| crystal | space group | theory | volume [Å³/atom] |
|---|---|---|---|
| Li$_2$PbGeTe$_4$ | No. 121 | PET-OMat-S (machine-learned potential) | 30.5 |